Calculated properties

gas-phase dissociative electron attachment e⁻ + Zr(NMe2)(OH) → Zr(NMe2) + OH⁻
functional: r2SCAN-D4//ωB97X-D3(BJ)
remark: not checked against measurements; a ground state's spin is unsure
Eth (thermochemical, 0 K): 3.89 eV

TiN(100), starting from the clean surface, with 1.4 N per nm² each exchanged for 2 O, removal of one surface atom as TiO2(g), 0.71 nm² cell
functional: rev-vdW-DF2//r2SCAN+rVV10
remark: not checked against measurements; a rebuilt layer, which a real surface needn't reach; an upper bound
E_rem, lowest value among the sites found, any ligands sourced from the surface: 8.28 eV